With r2SCAN-L, we obtain for tetragonal TiAu₂Ga [P4/mmm] an average DOS within approximately ±0.2 eV of the Fermi level of 0.575 states/eV per atom, a mean Fermi velocity ⟨vF⟩ of 5.319 10⁵ m/s, a spin polarization near EF of 8.13 % and a largest on-site spin moment of 0.751 Bohr magnetons. Calculations on orthorhombic Sc₂Ni₂Zn [Immm] (at 6 GPa) with r2SCAN yield an average DOS within approximately ±0.2 eV of the Fermi level of 0.573 states/eV per atom.